Computed values

Calculations on the (100) surface of NbWNi6 (Pmm2) (no spin) with r²SCAN yield a surface formation energy of 2.52 J m⁻².
With r²SCAN+rVV10, we obtain for the (102) surface of HgAl2S4 (I-4) a surface formation energy of 0.76 J m⁻².
Calculations on a (112) slab of CdSnGeAsP (P1) with r²SCAN yield a surface formation energy of 0.67 J m⁻².
Calculations on the (210) surface of Ga4GeS4 (Pa-3) with r²SCAN yield a surface formation energy of 0.71 J m⁻².
Calculations on a (01-18) slab of Au4Cd10As (R-3m) with r²SCAN yield a surface formation energy of 0.61 J m⁻².
Calculations on a (110) slab of Ca6Sn2NF (Fm-3m) with r²SCAN yield a surface formation energy of 0.91 J m⁻².
Calculations on a (11-1) slab of LiGaGe2Te6 (Cc) with r²SCAN yield a surface formation energy of 0.15 J m⁻².
Calculations on a (100) slab of YHf3N4 (Cmmm) with GGA-PBEsol yield a surface formation energy of 1.56 J m⁻².